Simulation summary

Task: estimate the r²SCAN result for NaTl$_2$Sr(BO$_3$)$_3$ in R3, rhombohedral.
Answer: net moment 0.00 μB/atom

Q: What does r²SCAN give for the (01$\bar{1}$2) NaZr$_2$S$_3$ surface in P$\bar{3}$m1, trigonal?
A: The work function is 3.12 eV.

Task: estimate the r²SCAN result for Y5Ga4 in Pnma.
Answer: shear modulus 36 GPa and Young's modulus 91 GPa

Q: What does HSE06 give for LuV2O6 in C2/m?
A: The largest atomic moment is 0.72 μB and the magnetisation is 0.00 T.

Q: What does r²SCAN give for a (001)-oriented surface of TlCd$_2$O$_2$(BO$_3$) in P2/m, monoclinic?
A: The surface energy is 1.11 J/m2.

Q: What does r²SCAN give for YSbTe in P4/nmm?
A: The density is 6.61 g/cm³, the energy above competing phases is -36 meV/atom, the cohesive energy is 4.27 eV/atom and the states at Fermi level is 0.16 per eV per atom.

Task: estimate the HSE06+D3 result for Cs$_2$LiAgTe$_2$ in P$\bar{4}$m2, tetragonal.
Answer: energy of formation -1.01 eV/atom

Q: What does r²SCAN give for a (001)-oriented surface of zavaritskite (bismuth oxyfluoride) in P4/nmm, tetragonal?
A: The ionization energy is 6.98 eV.

Q: What does r²SCAN+rVV10 give for Hf$_4$AlSb$_2$N$_2$ in P6$_3$/mmc, hexagonal (treated as non-magnetic)?
A: The density is 10.39 g/cm³, the cohesive energy is 6.13 eV/atom and the states at Fermi level is 0.272 per eV per atom.

Task: estimate the r²SCAN+U+rVV10 result for CuPd(HCO$_3$)(NO$_3$)$_3$ in P2$_1$, monoclinic.
Answer: computed least direct gap 1.31 eV

Task: estimate the r²SCAN result for the (110) ordered CdSn$_{0.5}$Ge$_{0.5}$P$_2$ surface in I$\bar{4}$, tetragonal.
Answer: surface energy 0.71 J/m2

Q: What does r²SCAN give for Mg$_2$Ni$_3$O$_6$ in C2/m, monoclinic (element: O)?
A: The energy of a vacancy of O in a face is 2.58 eV.

Task: estimate the r²SCAN result for Mg11Zn4TiS16 in I-42m.
Answer: density 2.58 g/cm³, energy above competing phases 75 meV/atom and cohesive energy 3.82 eV/atom

Q: What does r²SCAN+D4 give for Bi4AuTe3 in R-3m?
A: The bulk modulus is 39 GPa.

Task: estimate the r²SCAN result for the (010) CrB-type scandium monosilicide surface in Cmcm, orthorhombic.
Answer: adsorption energy of whole H2 in r2SCAN -0.19 eV

Task: estimate the r²SCAN+rVV10 result for the (111) Nb$_3$Al$_2$C surface in P4$_1$32, cubic.
Answer: surface energy 2.74 J/m2